Computed values

Within a collision-limit estimate on PBE0-D3(BJ), the gas-phase reaction GeF3Cl → GeF3 + Cl (remark: not checked against measurements) is found to have a log₁₀ of the upper-bound high-pressure-limit rate coefficient in s⁻¹ at 200 °C of -25.3, a log₁₀ of the upper-bound high-pressure-limit rate coefficient in s⁻¹ at 300 °C of -17.9 and a log₁₀ of the upper-bound high-pressure-limit rate coefficient in s⁻¹ at 400 °C of -12.8.
Within HSE06 (partly with r²SCAN force constants) + T-matrix and Boltzmann transport, a substitutional sulfur impurity at the nitrogen site (SN) in β-silicon nitride in No. 176 (+1 charged defects on the threefold-axis N site (2c), 1×10^20 per cm³, phonon scattering by free carriers not included, mean over crystal directions) (remark: the same calculation in r2SCAN missed its lab check on dopants that give free carriers; this method makes the pure crystal's conductivity far too high) is found to have a LTC at room temperature with the defect modelled solely by its mass difference ΔM of 167 W/mK.
Within PBEsol + transition-state theory with r²SCAN vibrations, the aluminum adatom on the aluminum-terminated (112) face of D0_22-type Al₃Hf (outermost atoms shifted to the lowest-energy configuration found without enlarging the as-cut cell) (remark: the same calculation in r2SCAN missed its lab check on pure metals' adatoms) is found to have a log10 of the defect diffusivity along [111̄] in cm²/s at 300 °C of -8.4, a log₁₀ δD (surface mass transport, cm³/s, 100 °C, along [111̄], stoichiometric) of -27.2, a log₁₀ δD (surface mass transport, cm³/s, 300 °C, along [111̄], stoichiometric) of -20.8 and a log₁₀ δD (surface mass transport, cm³/s, 400 °C, along [111̄], stoichiometric) of -19.0.
Within r²SCAN+rVV10, La/Al co-substituted Sr₃Ti₂O₇ (Ruddlesden-Popper phase, 1 La replacing Sr and 1 Al replacing Ti in 2 f.u.) (lowest arrangement found, stress-free, space group Amm2) (remark: not checked against measurements) is found to have a normalised weight w_O at the valence band edge of 0.97 and a Ti weight at the conduction band minimum (CBM) of 0.95.
A substitutional boron dopant paired with a copper interstitial defect (B_Si–Cuᵢ) in c-silicon (charge 0, atom: B with 4 Si at 2.06 to 2.16 Å and 1 Cu at 2.10 Å, part of the defect) was studied in HSE06 ΔSCF on r²SCAN geometries (remark: such values missed their lab check, which had only other elements; one k-point can split like atoms by about 0.3 eV), where its ΔE_B(B 1s) relative to B_Si (q = -1) equals 0.85 eV.
Within rev-vdW-DF2, a single ruthenium adatom on the bare NiSi(010) surface indexed in the Pnma setting with b as the smallest lattice parameter (remark: the same calculation in r2SCAN+rVV10 missed its lab check on barriers; probably depends on the cell's size; the thin slab distorts; the surface is metastable, as it has a lower form) is found to have a ΔE_hop, easy direction of 1.893 eV and an activation energy for surface diffusion by hopping, second-lowest-barrier direction of 3.364 eV.
Within r²SCAN, an H atom (neighbours Zn at 1.64 Å (which has 3 O), Zn at 1.84 Å (4 O); nearest O at 2.31 and 2.56 Å) at an O vacancy holding one H (charge 0; as H on metal; the missing O was bonded to 1 In, 1 Ga and 2 Zn; nearest metals In at 2.0 Å, In at 2.0 Å, Zn at 2.1 Å, Ga at 2.6 Å and Zn at 3.3 Å) in amorphous In-Ga-Zn oxide (In:Ga:Zn = 1:1:2) (remark: not checked against measurements; a learned potential made the glass; it may ionize in a larger cell; this form is never the stable one in HSE06) is found to have a ¹H isotropic hyperfine coupling constant of 15.1 MHz, an A_min(¹H) (hyperfine principal value of smallest magnitude) of 14.3 MHz, a middle eigenvalue of the ¹H hyperfine matrix (ordered by magnitude) of 14.7 MHz and an A_max(¹H) (hyperfine principal value of largest magnitude) of 16.4 MHz.
gaseous BMeEt (name: ethyl(methyl)boron) was studied in PBE0-D3(BJ)//ωB97X-D3(BJ), where its IE_ad equals 6.00 eV.